DFT results

crystal, symmetry, system, functional, shear modulus [GPa], Young's modulus [GPa]
AgBi3Ge6O18, P1, -, DFT (r2SCAN), 28, 68
Y7ScPd40Sn8, I4/mmm, -, DFT (r2SCAN), 49, 131
W3Mo, Fm-3m, -, DFT (r2SCAN), 153, 395
Pb3As2Te2S4, R-3m, -, r²SCAN+rVV10, 25, 64
Bi2OS2, P4/nmm, -, r²SCAN+D4, 30, 79
A-site-ordered perovskite CaCu3Ru4O12, -, -, DFT-PBEsol, 88, 236
L12 TiZn3, -, nonmagnetic calculation, DFT (r2SCAN), 36.1, 97.8
Tl2Cu2SnS4, Ibam, -, DFT-PBEsol, 13, 35